Computed values

volume diffusion of hydrogen in copper was studied in RPBE+D4 (remark: the same calculation in r2SCAN missed its lab check), where its migration energy of the H interstitial equals 0.44 eV.